[r²SCAN] Cd₂Sn₂AsP₃ in C2: lattice constant a = 13.13 Å, lattice constant b = 5.968 Å, lattice constant c = 5.999 Å
[r2SCAN+D3(BJ)] W₂Mo₂S₅Se₃ in P3m1, Br_Se (site 2 of 3), 1 of 9 replaced: lattice constant a = 3.213 Å, lattice constant c = 25.29 Å, mean distance from the doped site to its 3 nearest neighbours = 2.639 Å, change in volume per atom = 0.000 %
[GGA-PBEsol] Hf in P6/mmm (remark: doubtful): lattice constant a = 4.909 Å, mean distance to the nearest neighbour = 2.910 Å
[GGA-PBEsol] ordered CdS₀.₅Se₀.₅ in P3m1: lattice constant a = 4.216 Å, lattice constant c = 20.65 Å
[r²SCAN] VNbO₄ in F222: lattice constant a = 5.485 Å, lattice constant b = 5.486 Å, lattice constant c = 9.697 Å, density = 4.731 g/cm³, mean distance to the nearest neighbour = 1.978 Å, mean distance from Nb to its 6 nearest neighbours = 1.983 Å
[r²SCAN] Ti2ZrCN2 in P3m1, B substituting for N (next to 6 Ti), 12.5% B: lattice constant a = 3.134 Å, lattice constant c = 7.627 Å, mean distance from the doped site to its 6 nearest neighbours = 2.192 Å, change in volume per atom = 1.466 %
[GGA-PBEsol] PrCoMnSi₂ in I4̄m2: lattice constant a = 3.956 Å, lattice constant c = 9.443 Å, density = 6.987 g/cm³, mean distance to the nearest neighbour = 2.429 Å, shortest distance between two atoms = 2.270 Å
[GGA-PBEsol] InAlCTe in R3m: lattice constant a = 3.858 Å, lattice constant c = 20.48 Å
[GGA-PBEsol] Sb₂SeTe₂, P_Te (3-fold site) in a sheet, 1 of 14 replaced: lattice constant a = 4.129 Å, height between the outermost atoms = 7.281 Å, mean distance from the doped site to its 3 nearest neighbours = 2.614 Å, change in area per atom = -1.588 %
[GGA-PBEsol] Ga₂AlP₂As in Cm: lattice constant a = 12.94 Å, lattice constant b = 3.905 Å, lattice constant c = 5.518 Å, density = 3.992 g/cm³, mean distance to the nearest neighbour = 2.372 Å, β of the conventional cell = 115.2 °
[GGA-PBE] ordered PbS₀.₅Se₀.₅ in R3̄m, I_Se, 1 of 7 replaced: lattice constant a = 4.358 Å, lattice constant c = 21.36 Å, mean distance from the doped site to its 6 nearest neighbours = 3.351 Å, change in volume per atom = 2.073 %
[GGA-PBE] ordered Ga₀.₅Al₀.₅N in Pmc2₁: lattice constant a = 3.174 Å, lattice constant b = 5.489 Å, lattice constant c = 5.144 Å
[r²SCAN] H₄MnO₂Cl₂ in C2/m, Se_Cl, 1 of 8 replaced (remark: not the ground state): lattice constant a = 7.353 Å, lattice constant b = 8.686 Å, lattice constant c = 3.681 Å, mean distance from the doped site to its 2 nearest neighbours = 2.239 Å, change in volume per atom = -0.012 %
[GGA-PBE] InAl₅N₆ in C2/m: lattice constant a = 12.98 Å, lattice constant b = 2.962 Å, lattice constant c = 5.959 Å, density = 4.973 g/cm³, mean distance to the nearest neighbour = 2.019 Å, mean distance from In to its 6 nearest neighbours = 2.209 Å
[GGA-PBEsol] CoAl in R3̄m: lattice constant a = 2.683 Å, lattice constant c = 11.57 Å, density = 5.931 g/cm³, mean distance to the nearest neighbour = 2.474 Å, shortest distance between two atoms = 2.474 Å; vs measured: CoAl (B2, Pm-3m): density = 6.14 g/cm³ (from lattice parameters)
[DFT-LDA] TaNbO₅ in Pmn2₁, N_O (next to 2 Ta), x_N = 5%: lattice constant a = 3.811 Å, lattice constant b = 3.890 Å, lattice constant c = 12.91 Å, mean distance from the doped site to its 2 nearest neighbours = 1.978 Å, change in volume per atom = 0.625 %